Computed values

alpha-alumina, chlorine replacing oxygen paired with nitrogen replacing oxygen, +1 charge state, S = 1/2, symmetry close to C1 by PBEsol on HSE06 geometries → sum of Al atomic spin populations 0.04 electrons, sum of Cl atomic spin populations 0.07 electrons, sum of N atomic spin populations 0.74 electrons, sum of O atomic spin populations 0.16 electrons
cubic CoSi (cobalt monosilicide) (P2<sub>1</sub>3, no. 198), isolated [111] nanowire with a diameter of 1.32 nm, made, Co<sub>49</sub>Si<sub>49</sub> per period, 98 atoms in total by PBEsol on rescaled r²SCAN geometries → largest local magnetic moment on any atom 1.08 μ_B, lowest signed atom-resolved magnetic moment (positive along the largest moment) -0.09 μ_B, sum of local magnetic moments per 98-atom cell 13.29 μ_B
4H-silicon carbide, boron replacing silicon paired with magnesium replacing silicon, lowest-energy structure taken separately for each charge by HSE06 (remark: the spin is unsure; not checked against measurements) → minimum principal component of the elastic dipole tensor for q = 0 (positive = expansive) -1.1 eV, P<sub>2</sub> (q = 0), elastic dipole tensor eigenvalue with P<sub>1</sub> ≤ P<sub>2</sub> ≤ P<sub>3</sub> (positive for expansion) 1.1 eV, elastic dipole tensor, max. principal value (q = 0, > 0 for expansion) 3.5 eV
vacant Ga site near the interface of Al<sub>2</sub>O<sub>3</sub> on a GaAs(001) substrate with Ga termination, site 3.2 Å inside GaAs from interface 1, where the upper (001) face of GaAs, terminated by cations, meets Al<sub>2</sub>O<sub>3</sub>, with 4 As nearest neighbours by HISS (remark: one site in one model; includes a wider rearrangement of the stack; the defect moves or rebonds away from this site; not converged with the cell's size; the same calculation in HSE06 missed its lab check) → U_eff (q = +2) -0.12 eV, U_eff (q = +1) 1.10 eV, U_eff (q = 0) -0.32 eV